Simulation summary

H2O adsorbed on a full inhibitor layer of acetic acid (bound by AcOH + OH* → C2H3O2* + H2O; 0.7 per nm²) on methylated amorphous SiO2 with 2.8 Si-CH3/nm² and 1.4 OH/nm² (model of SiOCH) (1.45 nm² periodic slab model) was studied in optB88-vdW//r²SCAN+rVV10 (remark: r2SCAN+rVV10 missed its lab check on layers' densities and losses; one patch of a glass that a learned potential made; the slab may have a lower form), where its adsorption energy for molecular (undissociated) adsorption, negative if favourable equals -0.54 eV.